Relaxed structures from a DFT study of the hcp Ru(0001) / 3.5 H atoms per nm² / hcp Ru(0001) junction

They can include metastable forms and reference structures, such as a clean host or a free molecule. Learned potentials proposed many of the starting structures, and made any amorphous part.

The stack (2 H and 90 Ru atoms), relaxed in r2SCAN under constraints:
92
Lattice="8.113 0 0 -4.0565 7.0261 0 0 0 33" pbc="T T F"
Ru 0 1.561 6.5
Ru 2.704 1.561 6.5
Ru 5.409 1.561 6.5
Ru -1.352 3.903 6.5
Ru 1.352 3.903 6.5
Ru 4.057 3.903 6.5
Ru -2.704 6.245 6.5
Ru 0 6.245 6.5
Ru 2.704 6.245 6.5
Ru 0 0 8.631
Ru 2.704 0 8.631
Ru 5.409 0 8.631
Ru -1.352 2.342 8.631
Ru 1.352 2.342 8.631
Ru 4.057 2.342 8.631
Ru -2.704 4.684 8.631
Ru 0 4.684 8.631
Ru 2.704 4.684 8.631
Ru 0 1.56 10.749
Ru 2.705 1.561 10.746
Ru 5.408 1.56 10.748
Ru 1.353 3.903 10.749
Ru 4.056 3.903 10.749
Ru -2.705 6.244 10.749
Ru 0 6.245 10.748
Ru -1.352 3.903 10.75
Ru 2.704 6.245 10.752
Ru 0 0.001 12.898
Ru 2.703 0.001 12.893
Ru 5.407 0.001 12.896
Ru -1.352 2.342 12.895
Ru 1.353 2.342 12.893
Ru 4.055 2.342 12.893
Ru -2.703 4.683 12.896
Ru 0 4.683 12.895
Ru 2.703 4.684 12.898
Ru 0.001 1.568 15.024
Ru 2.704 1.56 15.029
Ru 5.404 1.57 15.02
Ru -1.347 3.899 15.03
Ru 1.346 3.896 15.025
Ru 4.061 3.894 15.021
Ru -2.695 6.245 15.02
Ru -0.011 6.242 15.02
Ru 2.7 6.247 15.029
Ru 0.067 0.057 17.123
Ru 5.318 0.055 17.12
Ru 2.69 4.602 17.123
Ru -2.677 4.671 17.14
Ru -1.35 2.338 17.168
Ru 4.064 2.347 17.166
Ru 1.342 2.35 17.171
Ru 0.006 4.687 17.167
Ru -1.35 7.022 17.166
H 2.646 6.283 17.672
H 4.161 5.407 18.317
Ru 0.005 1.571 19.322
Ru 2.71 1.56 19.32
Ru 5.409 1.563 19.322
Ru -1.339 3.898 19.317
Ru 1.348 3.897 19.322
Ru 4.061 3.865 19.349
Ru 0 6.247 19.322
Ru -2.666 6.264 19.35
Ru 2.691 6.255 19.423
Ru 0.014 0.008 21.483
Ru 2.713 0.001 21.479
Ru 5.404 0.004 21.481
Ru -1.346 2.345 21.472
Ru 1.355 2.342 21.474
Ru 4.061 2.337 21.479
Ru -2.69 4.678 21.475
Ru 0.003 4.68 21.472
Ru 2.705 4.671 21.484
Ru 0.006 1.559 23.595
Ru 2.71 1.559 23.595
Ru 5.414 1.559 23.595
Ru -1.347 3.901 23.595
Ru 1.358 3.901 23.595
Ru 4.062 3.901 23.595
Ru -2.699 6.243 23.595
Ru 0.006 6.243 23.595
Ru 2.71 6.243 23.595
Ru -1.347 2.34 25.726
Ru 1.358 2.34 25.726
Ru 4.062 2.34 25.726
Ru -2.699 4.682 25.726
Ru 0.006 4.682 25.726
Ru 2.71 4.682 25.726
Ru -4.051 7.024 25.726
Ru -1.346 7.024 25.726
Ru 1.358 7.024 25.726

The stack (2 H and 90 Ru atoms), relaxed in r2SCAN under constraints:
92
Lattice="8.113 0 0 -4.0565 7.0261 0 0 0 33" pbc="T T F"
Ru 0 1.561 6.5
Ru 2.704 1.561 6.5
Ru 5.409 1.561 6.5
Ru -1.352 3.903 6.5
Ru 1.352 3.903 6.5
Ru 4.057 3.903 6.5
Ru -2.704 6.245 6.5
Ru 0 6.245 6.5
Ru 2.704 6.245 6.5
Ru 0 0 8.631
Ru 2.704 0 8.631
Ru 5.409 0 8.631
Ru -1.352 2.342 8.631
Ru 1.352 2.342 8.631
Ru 4.057 2.342 8.631
Ru -2.704 4.684 8.631
Ru 0 4.684 8.631
Ru 2.704 4.684 8.631
Ru 0 1.56 10.757
Ru 2.704 1.559 10.755
Ru 5.409 1.56 10.756
Ru -1.353 3.902 10.752
Ru 1.352 3.902 10.755
Ru 4.057 3.902 10.757
Ru -2.704 6.243 10.752
Ru -0.001 6.243 10.757
Ru 2.705 6.244 10.756
Ru 0 0.001 12.9
Ru 2.704 0.001 12.902
Ru 5.408 0.001 12.897
Ru -1.353 2.344 12.9
Ru 1.352 2.344 12.9
Ru 4.056 2.343 12.899
Ru -2.704 4.685 12.904
Ru -0.001 4.685 12.902
Ru 2.704 4.686 12.898
Ru -0.005 1.558 15.015
Ru 2.705 1.559 15.008
Ru 5.411 1.561 15.016
Ru -1.355 3.902 15.013
Ru 1.351 3.905 15.008
Ru 4.059 3.905 15.017
Ru -2.706 6.243 15.013
Ru 0 6.246 15.018
Ru 2.705 6.248 15.016
Ru 1.315 2.324 17.136
Ru 5.418 0.008 17.178
Ru 8.102 -0.001 17.186
Ru 6.752 2.337 17.186
Ru 4.103 2.36 17.156
Ru -2.706 4.687 17.193
Ru -0.035 4.707 17.162
Ru 2.741 4.719 17.156
Ru -1.352 6.99 17.163
H 2.706 1.575 18.241
H 1.36 3.909 18.242
Ru 1.332 0.766 19.399
Ru 4.077 0.773 19.398
Ru 6.759 0.784 19.376
Ru -0.025 3.116 19.398
Ru 2.724 3.137 19.419
Ru 5.412 3.127 19.376
Ru -1.356 5.465 19.376
Ru 1.353 5.491 19.397
Ru 4.058 5.471 19.376
Ru -0.001 0.002 21.507
Ru 5.41 0.005 21.508
Ru -1.354 2.346 21.507
Ru 1.347 2.343 21.511
Ru 4.063 2.347 21.51
Ru -2.704 4.688 21.505
Ru -0.006 4.69 21.508
Ru 2.708 4.693 21.51
Ru -1.353 7.024 21.508
Ru 1.352 0.785 23.628
Ru 4.056 0.785 23.628
Ru 6.76 0.785 23.628
Ru 0 3.127 23.628
Ru 2.704 3.127 23.628
Ru 5.408 3.127 23.628
Ru -1.353 5.469 23.628
Ru 1.352 5.469 23.628
Ru 4.056 5.469 23.628
Ru 0 0.004 25.759
Ru 2.704 0.004 25.759
Ru 5.408 0.004 25.759
Ru -1.353 2.346 25.759
Ru 1.352 2.346 25.759
Ru 4.056 2.346 25.759
Ru -2.705 4.688 25.759
Ru 0 4.688 25.759
Ru 2.704 4.688 25.759

The stack (2 H and 90 Ru atoms), relaxed in r2SCAN under constraints:
92
Lattice="8.113 0 0 -4.0565 7.0261 0 0 0 33" pbc="T T F"
Ru 0 1.561 6.5
Ru 2.704 1.561 6.5
Ru 5.409 1.561 6.5
Ru -1.352 3.903 6.5
Ru 1.352 3.903 6.5
Ru 4.057 3.903 6.5
Ru -2.704 6.245 6.5
Ru 0 6.245 6.5
Ru 2.704 6.245 6.5
Ru 0 0 8.631
Ru 2.704 0 8.631
Ru 5.409 0 8.631
Ru -1.352 2.342 8.631
Ru 1.352 2.342 8.631
Ru 4.057 2.342 8.631
Ru -2.704 4.684 8.631
Ru 0 4.684 8.631
Ru 2.704 4.684 8.631
Ru 0 1.559 10.757
Ru 2.704 1.56 10.753
Ru 5.408 1.56 10.757
Ru -1.353 3.902 10.757
Ru 1.353 3.902 10.757
Ru 4.056 3.901 10.758
Ru -2.704 6.244 10.757
Ru 0 6.245 10.757
Ru 2.704 6.244 10.755
Ru 2.705 0.003 12.902
Ru 5.407 0.002 12.901
Ru 1.357 2.34 12.9
Ru 4.056 2.342 12.903
Ru 6.756 2.341 12.896
Ru 0 4.691 12.896
Ru 2.706 4.687 12.9
Ru 5.406 4.687 12.899
Ru 4.056 7.025 12.9
Ru 0 1.539 14.999
Ru 2.708 1.559 15.016
Ru 5.403 1.562 15.02
Ru -1.374 3.915 14.999
Ru 1.372 3.914 15
Ru 4.058 3.902 15.021
Ru -2.703 6.244 15.021
Ru 2.705 6.245 15.012
Ru -0.003 6.25 15.02
H 0 3.12 16.161
Ru 0.037 0.013 17.169
Ru 2.701 -0.001 17.193
Ru 5.371 0.023 17.163
Ru 1.388 2.325 17.224
Ru 4.057 2.349 17.193
Ru 6.72 2.333 17.218
Ru 2.712 4.649 17.17
Ru -2.706 4.687 17.193
Ru -0.011 4.726 17.217
H 2.702 6.253 18.243
Ru 1.355 0.784 19.379
Ru 4.051 0.787 19.385
Ru 6.758 0.806 19.4
Ru -0.004 3.127 19.389
Ru 2.705 3.122 19.379
Ru 5.406 3.128 19.379
Ru -1.355 5.469 19.379
Ru 1.331 5.458 19.401
Ru 4.075 5.456 19.403
Ru 0.002 0.006 21.51
Ru 2.702 0.006 21.504
Ru 5.402 0.007 21.506
Ru -1.354 2.348 21.507
Ru 1.351 2.345 21.506
Ru 4.053 2.345 21.504
Ru -2.705 4.687 21.508
Ru -0.004 4.687 21.507
Ru 2.703 4.683 21.51
Ru 1.35 0.785 23.628
Ru 4.054 0.785 23.628
Ru 6.759 0.785 23.628
Ru -0.002 3.127 23.628
Ru 2.702 3.127 23.628
Ru 5.407 3.127 23.628
Ru -1.354 5.469 23.628
Ru 1.35 5.469 23.628
Ru 4.054 5.469 23.628
Ru -0.002 0.005 25.759
Ru 2.702 0.005 25.759
Ru 5.407 0.005 25.759
Ru -1.354 2.347 25.759
Ru 1.35 2.347 25.759
Ru 4.054 2.347 25.759
Ru -2.706 4.689 25.759
Ru -0.002 4.689 25.759
Ru 2.702 4.689 25.759

The stack (2 H and 89 Ru atoms), relaxed in r2SCAN under constraints:
91
Lattice="8.113 0 0 -4.0565 7.0261 0 0 0 33" pbc="T T F"
Ru 0 1.561 6.5
Ru 2.704 1.561 6.5
Ru 5.409 1.561 6.5
Ru -1.352 3.903 6.5
Ru 1.352 3.903 6.5
Ru 4.057 3.903 6.5
Ru -2.704 6.245 6.5
Ru 0 6.245 6.5
Ru 2.704 6.245 6.5
Ru 0 0 8.631
Ru 2.704 0 8.631
Ru 5.409 0 8.631
Ru -1.352 2.342 8.631
Ru 1.352 2.342 8.631
Ru 4.057 2.342 8.631
Ru -2.704 4.684 8.631
Ru 0 4.684 8.631
Ru 2.704 4.684 8.631
Ru 0.003 1.562 10.745
Ru 5.409 1.562 10.743
Ru -1.352 3.902 10.75
Ru 1.353 3.899 10.744
Ru 4.058 3.9 10.744
Ru -2.702 6.244 10.745
Ru -0.001 6.243 10.742
Ru 2.7 1.563 10.772
Ru 2.706 6.243 10.753
Ru 0.007 0 12.888
Ru 2.697 0.014 12.889
Ru -1.347 2.343 12.882
Ru 1.361 2.335 12.885
Ru 4.04 2.338 12.89
Ru -2.701 4.68 12.881
Ru 0 4.677 12.882
Ru 2.707 4.677 12.888
Ru 1.367 7.016 12.869
H 3.768 0.949 14.19
Ru -0.016 1.559 15.015
Ru 5.449 1.559 15.024
Ru -1.351 3.903 15.021
Ru 1.346 3.918 15.014
Ru 4.076 3.938 15.017
Ru -2.725 6.21 15.017
Ru 0.022 6.211 15.023
Ru 2.709 6.242 15.021
H 2.708 1.568 16.192
Ru 0.006 0.004 17.14
Ru 5.411 0.002 17.143
Ru -1.349 2.342 17.143
Ru 1.348 2.348 17.136
Ru 4.067 2.352 17.142
Ru -2.702 4.688 17.147
Ru 0.005 4.688 17.143
Ru 2.707 4.683 17.14
Ru -1.353 7.017 17.141
Ru 2.705 1.565 19.249
Ru 0.001 1.567 19.278
Ru 5.413 1.568 19.278
Ru -1.349 3.906 19.273
Ru 1.352 3.906 19.277
Ru 4.062 3.907 19.278
Ru -2.702 6.246 19.279
Ru 0.001 6.245 19.278
Ru 2.706 6.248 19.266
Ru 0.002 0.003 21.405
Ru 2.706 0.004 21.416
Ru 5.41 0.003 21.405
Ru -1.35 2.343 21.42
Ru 1.355 2.344 21.415
Ru 4.057 2.344 21.415
Ru -2.704 4.688 21.42
Ru 0.004 4.688 21.419
Ru 2.706 4.686 21.405
Ru 0.001 1.564 23.534
Ru 2.706 1.564 23.534
Ru 5.41 1.564 23.534
Ru -1.351 3.906 23.534
Ru 1.354 3.906 23.534
Ru 4.058 3.906 23.534
Ru -2.703 6.248 23.534
Ru 0.001 6.248 23.534
Ru 2.706 6.248 23.534
Ru 0.001 0.002 25.665
Ru 2.706 0.002 25.665
Ru 5.41 0.002 25.665
Ru -1.351 2.344 25.665
Ru 1.354 2.344 25.665
Ru 4.058 2.344 25.665
Ru -2.703 4.687 25.665
Ru 0.001 4.687 25.665
Ru 2.706 4.687 25.665

One of the parted halves (1 H and 45 Ru atoms), relaxed in r2SCAN with the first 18 atoms held:
46
Lattice="8.113 0 0 -4.0565 7.0261 0 0 0 33" pbc="T T F"
Ru 0 1.561 6.5
Ru 2.704 1.561 6.5
Ru 5.409 1.561 6.5
Ru -1.352 3.903 6.5
Ru 1.352 3.903 6.5
Ru 4.057 3.903 6.5
Ru -2.704 6.245 6.5
Ru 0 6.245 6.5
Ru 2.704 6.245 6.5
Ru 0 0 8.631
Ru 2.704 0 8.631
Ru 5.409 0 8.631
Ru -1.352 2.342 8.631
Ru 1.352 2.342 8.631
Ru 4.057 2.342 8.631
Ru -2.704 4.684 8.631
Ru 0 4.684 8.631
Ru 2.704 4.684 8.631
Ru 0 1.559 10.765
Ru 2.704 1.559 10.765
Ru 5.408 1.559 10.765
Ru -1.352 3.901 10.766
Ru 1.352 3.9 10.756
Ru 4.056 3.902 10.766
Ru -2.704 6.243 10.766
Ru -0.002 6.244 10.756
Ru 2.705 6.244 10.756
Ru 1.352 2.344 12.905
Ru 4.057 2.342 12.914
Ru 6.76 2.342 12.914
Ru 0.009 4.689 12.903
Ru 2.695 4.689 12.903
Ru 5.409 4.681 12.915
Ru -1.35 7.023 12.906
Ru 1.352 7.018 12.904
Ru 4.054 7.023 12.906
Ru 5.408 1.549 14.981
Ru 0.01 1.554 14.956
Ru 2.694 1.554 14.956
Ru -1.341 3.906 14.98
Ru 1.352 3.896 14.957
Ru 4.045 3.906 14.98
Ru -0.009 6.249 14.958
Ru 2.713 6.249 14.958
Ru -2.705 6.252 14.957
H 5.408 3.128 16.044

One of the parted halves (1 H and 45 Ru atoms), relaxed in r2SCAN with the first 18 atoms held:
46
Lattice="8.113 0 0 -4.0565 7.0261 0 0 0 33" pbc="T T F"
Ru -0.001 1.563 23.582
Ru 2.704 1.563 23.582
Ru 5.408 1.563 23.582
Ru -1.353 3.905 23.582
Ru 1.351 3.905 23.582
Ru 4.056 3.905 23.582
Ru -2.705 6.247 23.582
Ru -0.001 6.247 23.582
Ru 2.704 6.247 23.582
Ru -0.001 0.002 25.713
Ru 2.704 0.002 25.713
Ru 5.408 0.002 25.713
Ru -1.353 2.344 25.713
Ru 1.351 2.344 25.713
Ru 4.056 2.344 25.713
Ru -2.705 4.686 25.713
Ru -0.001 4.686 25.713
Ru 2.704 4.686 25.713
H 1.351 5.462 16.168
Ru 5.408 0.015 17.232
Ru -0.012 4.683 17.233
Ru 2.715 4.683 17.233
Ru 0.009 0.01 17.256
Ru 2.694 0.01 17.256
Ru -1.344 2.34 17.255
Ru 1.351 2.337 17.255
Ru 4.047 2.34 17.254
Ru -2.705 4.693 17.255
Ru -0.003 1.566 19.307
Ru 2.706 1.566 19.306
Ru 5.408 1.572 19.309
Ru -1.362 3.9 19.309
Ru 1.352 3.908 19.297
Ru 4.065 3.9 19.309
Ru -2.705 6.245 19.307
Ru 0 6.248 19.298
Ru 2.703 6.248 19.298
Ru 0 0.004 21.447
Ru 2.703 0.004 21.447
Ru 5.408 0.004 21.447
Ru 1.351 2.347 21.446
Ru -0.001 4.688 21.446
Ru 2.704 4.688 21.446
Ru -1.352 2.345 21.456
Ru 4.055 2.345 21.456
Ru -2.705 4.69 21.456

One of the parted halves (1 H and 36 Ru atoms), relaxed in r2SCAN with the first 18 atoms held:
37
Lattice="8.113 0 0 -4.0565 7.0261 0 0 0 33" pbc="T T F"
Ru 0 1.561 6.5
Ru 2.704 1.561 6.5
Ru 5.409 1.561 6.5
Ru -1.352 3.903 6.5
Ru 1.352 3.903 6.5
Ru 4.057 3.903 6.5
Ru -2.704 6.245 6.5
Ru 0 6.245 6.5
Ru 2.704 6.245 6.5
Ru 0 0 8.631
Ru 2.704 0 8.631
Ru 5.409 0 8.631
Ru -1.352 2.342 8.631
Ru 1.352 2.342 8.631
Ru 4.057 2.342 8.631
Ru -2.704 4.684 8.631
Ru 0 4.684 8.631
Ru 2.704 4.684 8.631
Ru -0.001 1.557 10.766
Ru 2.704 1.555 10.76
Ru 5.41 1.557 10.766
Ru -1.352 3.906 10.757
Ru 1.351 3.901 10.759
Ru 4.058 3.901 10.76
Ru -2.699 6.239 10.757
Ru -0.005 6.239 10.757
Ru 2.704 6.243 10.765
Ru 2.704 0.006 12.811
Ru 1.361 2.345 12.808
Ru 4.048 2.345 12.808
Ru -1.352 2.353 12.834
Ru 0.006 4.677 12.81
Ru 2.704 4.671 12.809
Ru 5.402 4.678 12.81
Ru -4.044 7.015 12.831
Ru 1.34 7.015 12.831
H 6.761 0.784 13.889

One of the parted halves (1 H and 54 Ru atoms), relaxed in r2SCAN with the first 18 atoms held:
55
Lattice="8.113 0 0 -4.0565 7.0261 0 0 0 33" pbc="T T F"
Ru -0.001 1.563 23.582
Ru 2.704 1.563 23.582
Ru 5.408 1.563 23.582
Ru -1.353 3.905 23.582
Ru 1.351 3.905 23.582
Ru 4.056 3.905 23.582
Ru -2.705 6.247 23.582
Ru -0.001 6.247 23.582
Ru 2.704 6.247 23.582
Ru -0.001 0.002 25.713
Ru 2.704 0.002 25.713
Ru 5.408 0.002 25.713
Ru -1.353 2.344 25.713
Ru 1.351 2.344 25.713
Ru 4.056 2.344 25.713
Ru -2.705 4.686 25.713
Ru -0.001 4.686 25.713
Ru 2.704 4.686 25.713
H 0.001 3.132 14.041
Ru 0 1.552 15.113
Ru 2.714 1.556 15.139
Ru 5.399 1.556 15.138
Ru -1.36 3.907 15.113
Ru 1.361 3.907 15.114
Ru 4.056 3.897 15.136
Ru -2.696 6.251 15.136
Ru 0 6.256 15.138
Ru 2.696 6.251 15.136
Ru 5.411 -0.001 17.179
Ru -1.352 2.343 17.169
Ru 1.352 2.343 17.169
Ru 4.057 2.346 17.179
Ru 0 4.684 17.168
Ru 2.712 4.691 17.18
Ru 5.4 4.691 17.18
Ru -1.355 7.025 17.179
Ru 4.056 7.018 17.179
Ru 0 1.564 19.306
Ru 2.704 1.564 19.308
Ru 5.409 1.564 19.308
Ru -1.353 3.906 19.305
Ru 1.353 3.906 19.305
Ru 4.056 3.905 19.317
Ru -2.703 6.249 19.318
Ru 0 6.247 19.308
Ru 2.703 6.249 19.318
Ru -0.001 0.003 21.466
Ru 2.705 0.002 21.467
Ru 5.407 0.002 21.467
Ru -1.351 2.345 21.463
Ru 1.35 2.345 21.463
Ru 4.056 2.343 21.466
Ru -2.703 4.685 21.466
Ru -0.001 4.683 21.463
Ru 2.702 4.685 21.466

One of the parted halves (2 H and 45 Ru atoms), relaxed in r2SCAN with the first 18 atoms held:
47
Lattice="8.113 0 0 -4.0565 7.0261 0 0 0 33" pbc="T T F"
Ru 0 1.561 6.5
Ru 2.704 1.561 6.5
Ru 5.409 1.561 6.5
Ru -1.352 3.903 6.5
Ru 1.352 3.903 6.5
Ru 4.057 3.903 6.5
Ru -2.704 6.245 6.5
Ru 0 6.245 6.5
Ru 2.704 6.245 6.5
Ru 0 0 8.631
Ru 2.704 0 8.631
Ru 5.409 0 8.631
Ru -1.352 2.342 8.631
Ru 1.352 2.342 8.631
Ru 4.057 2.342 8.631
Ru -2.704 4.684 8.631
Ru 0 4.684 8.631
Ru 2.704 4.684 8.631
Ru -0.001 1.56 10.763
Ru 2.704 1.561 10.77
Ru 5.409 1.56 10.763
Ru -1.352 3.9 10.754
Ru 1.35 3.901 10.765
Ru 4.059 3.901 10.765
Ru -2.707 6.245 10.761
Ru 0.003 6.245 10.761
Ru 2.704 6.245 10.765
Ru -1.352 2.345 12.915
Ru 1.349 2.343 12.908
Ru 4.059 2.343 12.908
Ru -2.698 4.686 12.9
Ru -0.007 4.686 12.9
Ru 2.704 4.68 12.908
Ru -1.352 7.017 12.906
Ru 1.354 7.025 12.9
Ru 4.055 7.025 12.9
Ru 2.704 6.25 14.949
Ru -0.017 1.559 14.956
Ru 2.705 1.565 15.005
Ru 5.425 1.558 14.956
Ru -1.352 3.89 14.958
Ru 1.34 3.906 14.97
Ru 4.068 3.906 14.97
Ru -2.729 6.239 14.983
Ru 0.025 6.239 14.982
H -1.352 7.014 16.033
H 2.703 3.13 16.053

One of the parted halves (1 H and 45 Ru atoms), relaxed in r2SCAN with the first 18 atoms held:
46
Lattice="8.113 0 0 -4.0565 7.0261 0 0 0 33" pbc="T T F"
Ru 0 1.561 6.5
Ru 2.704 1.561 6.5
Ru 5.409 1.561 6.5
Ru -1.352 3.903 6.5
Ru 1.352 3.903 6.5
Ru 4.057 3.903 6.5
Ru -2.704 6.245 6.5
Ru 0 6.245 6.5
Ru 2.704 6.245 6.5
Ru 0 0 8.631
Ru 2.704 0 8.631
Ru 5.409 0 8.631
Ru -1.352 2.342 8.631
Ru 1.352 2.342 8.631
Ru 4.057 2.342 8.631
Ru -2.704 4.684 8.631
Ru 0 4.684 8.631
Ru 2.704 4.684 8.631
Ru 0 1.56 10.765
Ru 2.704 1.559 10.765
Ru 5.408 1.559 10.765
Ru -1.353 3.902 10.766
Ru 1.352 3.902 10.766
Ru 4.056 3.9 10.756
Ru -2.703 6.245 10.756
Ru 0 6.243 10.766
Ru 2.703 6.244 10.756
Ru -1.352 2.342 12.914
Ru 1.351 2.342 12.914
Ru 4.056 2.344 12.906
Ru 0 4.681 12.915
Ru 2.713 4.69 12.904
Ru 5.4 4.69 12.903
Ru -1.355 7.023 12.906
Ru 1.355 7.024 12.906
Ru 4.056 7.017 12.903
Ru -0.001 1.55 14.981
Ru 2.715 1.554 14.957
Ru 5.398 1.554 14.957
Ru -1.363 3.906 14.98
Ru 1.363 3.907 14.979
Ru 4.056 3.896 14.959
Ru -2.696 6.25 14.958
Ru 2.696 6.249 14.959
Ru 0 6.252 14.958
H -0.001 3.124 16.045

One of the parted halves (1 H and 45 Ru atoms), relaxed in r2SCAN with the first 18 atoms held:
46
Lattice="8.113 0 0 -4.0565 7.0261 0 0 0 33" pbc="T T F"
Ru -0.001 1.563 23.582
Ru 2.704 1.563 23.582
Ru 5.408 1.563 23.582
Ru -1.353 3.905 23.582
Ru 1.351 3.905 23.582
Ru 4.056 3.905 23.582
Ru -2.705 6.247 23.582
Ru -0.001 6.247 23.582
Ru 2.704 6.247 23.582
Ru -0.001 0.002 25.713
Ru 2.704 0.002 25.713
Ru 5.408 0.002 25.713
Ru -1.353 2.344 25.713
Ru 1.351 2.344 25.713
Ru 4.056 2.344 25.713
Ru -2.705 4.686 25.713
Ru -0.001 4.686 25.713
Ru 2.704 4.686 25.713
H 2.705 3.121 16.167
Ru 1.341 2.342 17.233
Ru 4.067 2.342 17.233
Ru 2.705 4.699 17.231
Ru -1.352 2.352 17.255
Ru -2.695 4.694 17.255
Ru -0.01 4.694 17.256
Ru -4.048 7.025 17.255
Ru -1.352 7.022 17.255
Ru 1.343 7.024 17.255
Ru -0.009 1.558 19.31
Ru 2.704 1.567 19.297
Ru 5.417 1.558 19.309
Ru -1.352 3.903 19.307
Ru 1.353 3.906 19.298
Ru 4.056 3.906 19.298
Ru -2.707 6.25 19.307
Ru 0.002 6.25 19.307
Ru 2.704 6.256 19.309
Ru 2.704 0.005 21.447
Ru 1.351 2.346 21.447
Ru 4.056 2.346 21.447
Ru -2.705 4.688 21.447
Ru -0.001 4.688 21.447
Ru 2.704 4.688 21.447
Ru 0.001 0.003 21.457
Ru 5.407 0.003 21.457
Ru -1.353 2.348 21.456

One of the parted halves (2 H and 45 Ru atoms), relaxed in r2SCAN with the first 18 atoms held:
47
Lattice="8.113 0 0 -4.0565 7.0261 0 0 0 33" pbc="T T F"
Ru 0 1.561 6.5
Ru 2.704 1.561 6.5
Ru 5.409 1.561 6.5
Ru -1.352 3.903 6.5
Ru 1.352 3.903 6.5
Ru 4.057 3.903 6.5
Ru -2.704 6.245 6.5
Ru 0 6.245 6.5
Ru 2.704 6.245 6.5
Ru 0 0 8.631
Ru 2.704 0 8.631
Ru 5.409 0 8.631
Ru -1.352 2.342 8.631
Ru 1.352 2.342 8.631
Ru 4.057 2.342 8.631
Ru -2.704 4.684 8.631
Ru 0 4.684 8.631
Ru 2.704 4.684 8.631
Ru 0 1.559 10.76
Ru 2.704 1.56 10.769
Ru 5.409 1.56 10.769
Ru -1.354 3.903 10.76
Ru 1.354 3.903 10.76
Ru 4.056 3.899 10.76
Ru -2.703 6.245 10.759
Ru 0 6.243 10.769
Ru 2.703 6.245 10.759
Ru -1.343 2.347 12.908
Ru 1.343 2.347 12.909
Ru 4.056 2.342 12.911
Ru -0.001 4.673 12.909
Ru 2.711 4.688 12.899
Ru 5.401 4.688 12.899
Ru -1.355 7.023 12.911
Ru 1.354 7.024 12.911
Ru 4.056 7.02 12.9
Ru -0.001 1.545 14.978
Ru 2.701 1.559 14.975
Ru 5.41 1.559 14.975
Ru -1.37 3.91 14.978
Ru 1.369 3.911 14.977
Ru 4.055 3.905 14.952
Ru -2.706 6.243 14.953
Ru 0 6.24 14.978
Ru 2.706 6.242 14.953
H -0.001 3.128 16.034
H 4.058 0.784 16.052

One of the parted halves (45 Ru atoms), relaxed in r2SCAN with the first 18 atoms held:
45
Lattice="8.113 0 0 -4.0565 7.0261 0 0 0 33" pbc="T T F"
Ru -0.001 1.563 23.582
Ru 2.704 1.563 23.582
Ru 5.408 1.563 23.582
Ru -1.353 3.905 23.582
Ru 1.351 3.905 23.582
Ru 4.056 3.905 23.582
Ru -2.705 6.247 23.582
Ru -0.001 6.247 23.582
Ru 2.704 6.247 23.582
Ru -0.001 0.002 25.713
Ru 2.704 0.002 25.713
Ru 5.408 0.002 25.713
Ru -1.353 2.344 25.713
Ru 1.351 2.344 25.713
Ru 4.056 2.344 25.713
Ru -2.705 4.686 25.713
Ru -0.001 4.686 25.713
Ru 2.704 4.686 25.713
Ru -0.001 0.003 17.251
Ru 2.704 0.003 17.251
Ru 5.408 0.003 17.252
Ru -1.353 2.345 17.252
Ru 1.351 2.345 17.252
Ru 4.056 2.346 17.252
Ru -2.705 4.686 17.252
Ru -0.001 4.687 17.251
Ru 2.704 4.687 17.252
Ru -0.001 1.564 19.304
Ru 2.703 1.563 19.303
Ru 5.408 1.563 19.304
Ru -1.353 3.906 19.303
Ru 1.351 3.906 19.304
Ru 4.056 3.906 19.304
Ru -2.705 6.248 19.304
Ru -0.001 6.248 19.304
Ru 2.703 6.248 19.303
Ru -0.001 0.005 21.45
Ru 2.703 0.005 21.451
Ru 5.408 0.005 21.451
Ru -1.353 2.346 21.451
Ru 1.351 2.347 21.451
Ru 4.056 2.347 21.451
Ru -2.705 4.689 21.45
Ru 0 4.689 21.45
Ru 2.704 4.689 21.451

One of the parted halves (1 H and 36 Ru atoms), relaxed in r2SCAN with the first 18 atoms held:
37
Lattice="8.113 0 0 -4.0565 7.0261 0 0 0 33" pbc="T T F"
Ru 0 1.561 6.5
Ru 2.704 1.561 6.5
Ru 5.409 1.561 6.5
Ru -1.352 3.903 6.5
Ru 1.352 3.903 6.5
Ru 4.057 3.903 6.5
Ru -2.704 6.245 6.5
Ru 0 6.245 6.5
Ru 2.704 6.245 6.5
Ru 0 0 8.631
Ru 2.704 0 8.631
Ru 5.409 0 8.631
Ru -1.352 2.342 8.631
Ru 1.352 2.342 8.631
Ru 4.057 2.342 8.631
Ru -2.704 4.684 8.631
Ru 0 4.684 8.631
Ru 2.704 4.684 8.631
Ru 0 1.556 10.76
Ru 2.706 1.557 10.766
Ru 5.408 1.557 10.766
Ru -1.354 3.901 10.759
Ru 1.354 3.901 10.759
Ru 4.057 3.906 10.757
Ru -2.71 6.239 10.757
Ru 0 6.243 10.765
Ru 2.71 6.239 10.758
Ru 0 0.005 12.81
Ru -1.344 2.345 12.808
Ru 1.344 2.345 12.808
Ru 4.056 2.352 12.834
Ru -2.698 4.678 12.81
Ru 0.001 4.671 12.809
Ru 2.699 4.677 12.811
Ru -1.364 7.015 12.831
Ru 1.365 7.015 12.83
H 4.059 0.784 13.889
